Calculated properties

the reaction cyclo[C(O)CHCHCHCHCH]* → CHCHCHCHCHCO* on Rh(100) was studied in harmonic transition-state theory on RPBE//rev-vdW-DF2, where its log10 of the rate constant of the forward reaction in s⁻¹ at 200 °C equals 5.1, its log10 of the rate constant of the forward reaction in s⁻¹ at 300 °C equals 6.5, its log10 of the rate constant of the forward reaction in s⁻¹ at 400 °C equals 7.5 and its 300 °C reverse rate constant, log10(k/s⁻¹) equals 9.3. Within PBEsol on HSE06 geometries, the point defect Fe(Si) in 3C-silicon carbide (3C polytype, charge +1, spin 1/2, about D2d symmetry, nucleus: Si with 4 C at 1.88 to 1.89 Å, 5.34 Å from the atom with the most spin, mean of 4 alike) (remark: the ground state is unsure; may be spin-contaminated; not a gapped ground state in this method; the isotropic part lacks core polarization) is found to have an isotropic HFCC of ²⁹Si of -0.47 MHz and a silicon-29 dipolar hyperfine coupling constant (A∥ − A_iso)/2 of -0.10 MHz. Within LAK on r2SCAN geometries, an O atom (bonded to 2 Ga and 1 Zn; 2.98 Å from the defect) at interstitial H (charge +1; as a hydroxyl; nearest metals In at 2.7 Å, In at 2.8 Å, Zn at 2.8 Å, Zn at 2.8 Å and Ga at 3.1 Å) in amorphous In-Ga-Zn-O (In:Ga:Zn = 2:1:3) (remark: such values missed their lab check; a learned potential made the glass; includes a lasting rearrangement of the glass) is found to have a NQCC C_Q for ¹⁷O of 4.45 MHz. Within transition-state theory with Eckart tunneling on ωB97M-V//ωB97X-D3(BJ), the gas-phase protolysis Rh(EtCp)(chd) + N2H4 → Rh(NH2NH)(chd) + EtCpH (EtCpH: 1-ethylcyclopentadiene, chd: 1,3-cyclohexadiene) (remark: this method missed its lab check on rates) is found to have a common logarithm of the high-pressure limiting rate coefficient in cm³ molecule⁻¹ s⁻¹ at 100 °C of -37.4, a common logarithm of the high-pressure limiting rate coefficient in cm³ molecule⁻¹ s⁻¹ at 200 °C of -32.6, a common logarithm of the high-pressure limiting rate coefficient in cm³ molecule⁻¹ s⁻¹ at 300 °C of -29.4 and a common logarithm of the high-pressure limiting rate coefficient in cm³ molecule⁻¹ s⁻¹ at 400 °C of -27.1. Within r2SCAN, K on Al's site in RuAl (Pm-3m) is found to have a net Bader charge of potassium of 0.44 e, a K magnetic moment of 0 μ_B, a relaxation volume of 10.6 Å^3, a d_min(K-Ru) of 2.68 Å and a d_min(K-Al) of 3.03 Å. Within transition-state theory with Eckart tunneling on r2SCAN-D4//ωB97X-D3(BJ), the gas-phase protolysis TaH2(NH2)Cp2 + NH3 → TaH(NH2)2Cp2 + H2 (remark: the same calculation in ωB97M-V missed its lab check on rates) is found to have a common logarithm of the high-pressure limiting rate coefficient in cm³ molecule⁻¹ s⁻¹ at 100 °C of -27.8, a common logarithm of the high-pressure limiting rate coefficient in cm³ molecule⁻¹ s⁻¹ at 200 °C of -24.7, a common logarithm of the high-pressure limiting rate coefficient in cm³ molecule⁻¹ s⁻¹ at 300 °C of -22.6 and a common logarithm of the high-pressure limiting rate coefficient in cm³ molecule⁻¹ s⁻¹ at 400 °C of -21.1. A C atom (in C6H19HfN3; bonded to 3 H and N; C-N 1.47 Å; one of 2 alike) of reacted Hf(NMe2)4 (split into C6H19HfN3 (with H from the slab, on Hf and O) and C2H7N (with H from the slab, with no bond to the surface)) on hydroxylated monoclinic HfO2(-111), with 2.3 terminal OH, 2.3 bridging OH and 2.3 H2O per nm² (coverage 0.76 per nm²) was studied in r2SCAN on r2SCAN+rVV10 geometries (remark: other products may be lower), where its initial-state Bader charge of C (no core hole) equals 0.35 e, its Q_Bader of C (final state, incl. core-hole charge) equals -0.79 e, its Bader electrons gained by the adsorbate upon core-hole creation (overestimates the charge transfer) equals 0.16 and its initial-state C 1s CLS range over like atoms (max − min) equals 0.10 eV. The V(Ga)–Te(P) complex in gallium phosphide (GaP) (charge +1, spin 3/2, about C3v symmetry, nucleus: P with 4 Ga at 2.36 to 2.37 Å, 3.79 Å from the atom with the most spin, mean of 3 alike) was studied in HSE06 (remark: the ground state is unsure), where its atomic spin population (Voronoi partitioning) equals 0.048 electrons, its site-projected net spin of s character (PAW sphere) equals 0.003 electrons and its p-projected spin magnetization within the atom's PAW sphere equals 0.028 electrons. Within transition-state theory on RPBE with PBEsol's prefactor, a single Ta adatom at an A step (with a square microfacet) of Pd(111) (remark: the same calculation in r2SCAN+rVV10 missed its lab check on barriers; the adatom is metastable, as it's lower once it enters or rearranges the surface; the slab's magnetism may be an artefact; the prefactor is assumed, and may be tenfold off; only a scale, as the barrier is under 3 kT) is found to have a single-path rate of terrace migration by hopping at 400 °C of 1.8e+11 s⁻¹. Hf on C's site in C (Fd-3m) (charge +1, spin 1/2, about Cs symmetry, nucleus: C with 4 C at 1.48 to 1.57 Å, 3.28 Å from the atom with the most spin, mean of 2 alike) was studied in r2SCAN on HSE06 geometries (remark: in a test radical the isotropic part was over 25% off the all-electron value), where its isotropic ¹³C hyperfine coupling constant equals 10.7 MHz and its ¹³C anisotropic hyperfine parameter b (A∥ = a + 2b) equals 0.66 MHz. An O atom (neighbours In at 2.09 Å (which has 5 O), In at 2.09 Å (5 O), Ga at 2.09 Å (6 O)) in amorphous In-Ga-Zn-O (In:Ga:Zn = 2:3:1) (defect-free, melt-quenched sample 4, broadened by 1 eV, energy scale aligned to the experimental peak of ZnO) was studied in r2SCAN with a full core hole (remark: such values missed their lab check; a learned potential made the glass), where its oxygen K-edge photoabsorption onset (defined by σ reaching 0.25 Mb) equals 531.16 eV, its O K-edge XAS centroid (528–548 eV) equals 538.28 eV, its O K-edge XANES peak energy (peak 1 of 5) equals 532.8 eV, its O K-edge XAS peak position (peak 2 of 5) equals 534.8 eV, its E_peak (O K-edge absorption, peak 3 of 5) equals 538.1 eV and its energy of the 4th of 5 peaks in the oxygen K-edge X-ray absorption spectrum equals 539.8 eV. A Ga atom (bonded to 5 O; 3.92 Å from the defect) at an O vacancy holding one H (charge +1; as H on metal; the missing O was bonded to 2 Ga; nearest metals Ga at 1.8 Å, Ga at 2.4 Å, Zn at 2.7 Å, Ga at 2.9 Å and Zn at 3.0 Å) in amorphous In-Ga-Zn oxide (In:Ga:Zn = 1:4:1) was studied in r2SCAN (remark: such values missed their lab check; a learned potential made the glass; the sign means little, as η is near 1), where its ⁷¹Ga quadrupolar coupling constant C_Q equals 20.2 MHz and its asymmetry parameter of the nuclear quadrupole interaction equals 0.93. Within BEEF-vdW on rev-vdW-DF2 geometries, an ordered monolayer of the carboxylic acid C7HF5O2 (R-COOH → RCOO* + ½ H2, R = pentafluorophenyl) on bare Pt(111) surface (remark: this kind of calculation missed its lab check) is found to have a surface coverage that minimizes the energy per molecule (out of 3, 3.75 and 4.28) of 3.75 molecules/nm². Within r2SCAN on HSE06 geometries, S on O's site next to interstitial O in alpha-quartz SiO2 (P3221) (charge -1, spin 1/2, about C1 symmetry, nucleus: O with 2 Si at 1.59 to 1.77 Å, part of the defect, 2.4 Å from the atom with the most spin) (remark: this charge is never the stable one; the sign means little, as η is near 1) is found to have a ¹⁷O quadrupole coupling constant of 4.14 MHz. Within HSE06 on r2SCAN geometries, an O atom (bonded to 1 In and 2 Ga at 1.86 to 2.32 Å) in amorphous In-Ga oxide (In:Ga = 1:2) (defect-free, quenched sample 7) (remark: such values missed their lab check; a learned potential made the glass; the sign means little, as η is near 1) is found to have a NQCC C_Q for ¹⁷O of -4.33 MHz. Within r2SCAN, substitutional hydrogen on an oxygen site, H_O, in amorphous indium tin zinc oxide (In:Sn:Zn = 4:1:1) (q = +1, H–Sn = 1.82 Å, H–In = 2.15 Å, nearest O at 2.74 Å from H) (remark: a learned potential made the glass; this method's wavenumbers just missed their lab check) is found to have a highest harmonic vibrational frequency of H of 1469 cm^-1 and a Bader charge of the hydrogen atom of -0.44 e. Within DD-PBE0 on HSE06 geometries, the P(In)–P(In) complex in indium phosphide (InP) (charge +1, spin 1/2, about C1 symmetry, nucleus: In with 4 P at 2.54 to 2.67 Å, 2.55 Å from the atom with the most spin) (remark: this charge is never the stable one) is found to have an atomic spin population (Voronoi partitioning) of 0.036 electrons. Within r2SCAN on r2SCAN+rVV10 geometries, a surface Zn atom (bonded to 3 O, and to N of the adsorbate; 1.1 Å below the adsorbate-free surface's top heavy atom; one of 2 alike) beside the adsorbed product of the step O-H* + ZrCp(NMe2)3 → O-Zr(C5H5)(NMe2)2* + HNMe2 on hydroxylated wurtzite ZnO(0001) (5.6 bridging OH/nm²) (θ = 0.92 nm⁻²) (remark: the slab has an unscreened polarization field; the product may have lower forms) is found to have an initial-state Bader charge of Zn (no core hole) of 1.24 e and a Q_Bader of Zn (final state, incl. core-hole charge) of 1.80 e. The reaction O-H* + Si2Cl6 → O-Si(SiCl3)Cl2* + HCl (first ligand exchange; SiCl3 = trichlorosilyl) on AlN(10-10) passivated with OH on Al and H on N, one on each top-layer atom (0.93 nm² surface cell) was studied in r2SCAN+rVV10 (remark: not checked against measurements), where its precursor-state adsorption energy before reaction (negative = bound) equals -0.67 eV, its net reaction energy including product desorption, from separated reactants to separated products equals -0.83 eV, its reaction energy from separated reactants to separated products, best site found equals -0.96 eV, its reaction energy excluding product desorption (separated reactants to adsorbed products) equals -1.02 eV and its E_des (product) equals 0.19 eV. Within RPBE//r2SCAN+rVV10, the etch step *In + *OH + HF(g) + NH3(g) → *In-F + H2O(g) + NH3(g) (HF turning OH into H2O, with NH3 as the proton's relay) on bixbyite In2O3(111) hydroxylated with 3.4 bridging OH nm⁻² (1.78 nm² surface cell) (remark: not checked against measurements; a higher saddle may lie on the way; the barrier may be largely the molecule's release from another site; the saddle covers only a later part of the step) is found to have an E(TS) − E(adsorbed reactants) of 0.21 eV and a TS energy relative to isolated reactants of -0.87 eV. C on O's site next to F on O's site in alpha-Al2O3 (R-3c) (charge +1, spin 1, about C1 symmetry, nucleus: O with 4 Al at 1.84 to 2.01 Å, 2.73 Å from the atom with the most spin) was studied in r2SCAN on HSE06 geometries (remark: the ground state is unsure; in a test radical the isotropic part was over 25% off the all-electron value), where its Fermi contact hyperfine coupling a_iso of ¹⁷O equals -14.1 MHz and its electron–nuclear dipolar coupling constant T for ¹⁷O (A∥ = A_iso + 2T) equals -3.81 MHz. a parallel bilayer of GaSe-type AlTe in AbbA BccB stacking (stacking written from the bottom layer up, anion sites capitalized) was studied in rev-vdW-DF2 (remark: not checked against measurements; sensitive to the choice of valence shells), where its interlayer spacing d (between the facing atomic planes) equals 3.473 Å. Within HSE06 on r2SCAN geometries, an O atom (bonded to 2 In and 1 Zn; to 3 In and 1 Zn without the defect; 2.88 Å from the defect) at an O vacancy holding one H (charge +1; as H on metal; the missing O was bonded to 3 In; nearest metals In at 1.7 Å, In at 2.0 Å, In at 3.3 Å, Zn at 3.5 Å and In at 3.6 Å) in amorphous In-Zn-O with In:Zn = 2:1 (remark: such values missed their lab check; a learned potential made the glass; includes a lasting rearrangement of the glass) is found to have a NQCC C_Q for ¹⁷O of 2.99 MHz. Within r2SCAN, an O atom (bonded to 1 In, 2 Ga and 1 Zn; 2.93 Å from the defect) at an O vacancy with one H 2.9 Å away (charge -1; as H on metal; the missing O was bonded to 3 In; the metals nearest to the vacant site are In at 1.9 Å, In at 1.9 Å, In at 2.0 Å, Zn at 2.9 Å and Ga at 3.5 Å) in amorphous InGaZnO4 (cooled at 3 K/ps) (remark: such values missed their lab check; a learned potential made the glass; metals trap two of the electrons, and in HSE06 such forms are almost never as stable as charge +1; includes a lasting rearrangement of the glass) is found to have a NQCC C_Q for ¹⁷O of 3.39 MHz and an asymmetry parameter of the nuclear quadrupole interaction of 0.78. Within r2SCAN, cubic scandium trialuminide (Al3Sc) (No. 221) (L12-ordered, fully relaxed [211] tensile test) (remark: past the first instability in r2SCAN) is found to have a length of the most stretched Al–Sc bond at 17.5% tensile strain of 3.263 Å, a length of the most stretched Al–Sc bond at 20% tensile strain of 3.318 Å, a length of the most stretched Al–Sc bond at 22.5% tensile strain of 3.374 Å, a length of the most stretched Al–Sc bond at 25% tensile strain of 3.430 Å and a length of the most stretched Al–Sc bond at 27.5% tensile strain of 3.486 Å. The C(N)–C(N) complex in c-boron nitride (charge +1, spin 1/2, about C2v symmetry, nucleus: B with 4 N at 1.54 to 1.56 Å, 3.83 Å from the atom with the most spin, mean of 2 alike) was studied in r2SCAN on HSE06 geometries, where its ¹¹B nuclear quadrupole coupling eQV_zz/h equals 0.10 MHz and its atomic spin population (Voronoi partitioning) equals 0.010 electrons. lanthanum-doped rocksalt Zn0.67Mg0.33O, dopant site fraction 8.33%, compensating cation-vacancy site fraction 4.17% (0 GPa, Zn26Mg16La4O48 quasirandom supercell, single configuration) was studied in LDA (remark: the same calculation in r2SCAN+rVV10 missed its lab check; a harder search found a lower structure), where its relative energy (wurtzite phase = 0) equals 46.3 meV per formula unit. Within ωB97X-D3(BJ), the transition state of the gas-phase oxidative addition Ru(CO)3 + GeH4 → RuH(GeH3)(CO)3 (singlet path, step 2 of 2) is found to have an imaginary frequency magnitude of 341 cm^-1, a length of the additional Ru-H bond between the two reactants of 1.84 Å, a Ru-H MBO (additional reactant–reactant bond) of 0.40 and a net Hirshfeld charge on the first reactant moiety of -0.04 e. Within HSE06, the Sc(Zr)–Cl(O) complex in monoclinic zirconia (most stable configuration of each charge state) (remark: its two charges lie on unlike sites or axes; not checked against measurements) is found to have a transition level ε(0/2+) measured from the VBM of 0.92 eV, a d(E_T − E_V)/dp, +2/0 level of -3 meV/GPa and a pressure coefficient of the (+2/0) transition level relative to the conduction band, as depth below the CBM of -1 meV/GPa. A C atom (bonded to 3 H and N; one of 8 alike) of intact adsorbed Zr(NMe2)4 on Ru(0001), with a full layer of H in fcc hollows (coverage 0.99 per nm²) was studied in RPBE ΔSCF on r2SCAN+rVV10 geometries (remark: not checked against measurements; partly dissociated, with a bond stretched by over 18%; a bond of the surface opens), where its core-level C 1s binding-energy shift (relative to C bonded to 3 H and N in gaseous Zr(NMe2)4, a mean over 8 such atoms, after adding the adsorbate-free surface's work function) equals -0.70 eV. Within LAK on r2SCAN geometries, an O atom (bonded to 3 Ga; 2.94 Å from the defect) at an O vacancy holding two H (charge 0; as two H on metals; the missing O was bonded to 3 Ga; nearest metals Ga at 1.7 Å, Ga at 2.1 Å, Ga at 2.9 Å, Ga at 3.2 Å and Ga at 3.5 Å) in amorphous Ga2O3 (a-Ga2O3) (remark: such values missed their lab check; a learned potential made the glass) is found to have a NQCC C_Q for ¹⁷O of 4.89 MHz. The band of the wag of NH2 bonded to Ga (mixed with the rock of NH2 bonded to Ga; the higher in wavenumber of 2 such; one mode per cell) at the reacting site after the step N-H* + HfCl4 → N-HfCl3* + HCl on GaN(10-10) with 1 ML NH2 atop surface Ga and 1 ML H atop surface N (one per site) (cell area 1.0 nm²) was studied in PBEsol (remark: not checked against measurements; the product may have lower forms; rough, from few k-points), where its I_IR per cell (in-plane, x + y) equals 75 km/mol.